First-principles data

| formula | symmetry | system | method | remark | result |
|---|---|---|---|---|---|
| InGa4P2Bi3 | R3m | - | PET-MAD-S 1.6 (machine-learned potential) | without LO-TO splitting | highest Γ-point phonon frequency 339 cm^-1 |
| IrNiSi4 | No. 123 | - | PET-OMat-S (machine-learned potential) | - | formation enthalpy -0.44 eV/atom |
| Si2CN4 | Aea2 | - | DFT-PBEsol | - | formation enthalpy -0.73 eV/atom |
| YHfB4 | No. 71 | - | DFT-HSE06 | - | computed band gap 0.00 eV |
| InScGaY2N5 | No. 8 | - | DFT (LDA) | - | computed band gap 1.49 eV |
| Hf2N2S | No. 164 | uniaxially strained by +0.75% along [0001] | DFT-r2SCAN | - | cell volume per atom 14.2 Å3/atom |
| Bi2O2Te | I4/mmm | - | HISS | - | computed band gap 0.48 eV |
| ordered Hf0.5Zr0.5Ge | No. 166 | - | DFT-PBEsol | - | lowest ω_opt(Γ) (< 0 if imaginary) 139.9 cm^-1; ab-plane electron-phonon resistivity at 300 K 32.55 μΩ·cm; phonon-limited resistivity along the c axis at 300 K 31.23 μΩ·cm; dimensionless electron–phonon coupling λel-ph 0.214; electronic mean free path ℓ at 300 K 11.60 nm |
| InGaAs2 | P3m1 | - | DFT-r2SCAN | - | formation enthalpy -0.38 eV/atom |
| Ti2VAlN2 | No. 44 | - | PBEsol+DMFT | - | long-time d-shell moment in the paramagnet (maximum over sites) 0.351 μB; largest instantaneous d-electron local moment 1.932 μB; m*/m_band 1.298 |
| Ca2Li2SeTeF2 | P4mm | - | DFT-HSE06 | - | cell volume per atom 18.5 Å3/atom |
| GaAl2PAs2 | I-4m2 | - | PET-OMat-S (machine-learned potential) | - | formation enthalpy -0.47 eV/atom |
| Cs3La3Te5S | No. 8 | - | DFT (LDA) | doubtful | electron effective mass m* 0.70 m0 |
| BaHOBr | No. 186 | - | SevenNet-l3i5 (machine-learned potential) | without LO-TO splitting | highest Γ-point phonon frequency 3679 cm^-1 |
| Na2ScAsS4 | No. 10 | - | MACE-MPA-0 (machine-learned potential) | without LO-TO splitting | highest Γ-point phonon frequency 296 cm^-1 |
| BaAg2SiSe2Te2 | No. 5 | - | r²SCAN+D3(BJ)-ATM | - | electron effective mass m* 0.43 m0 |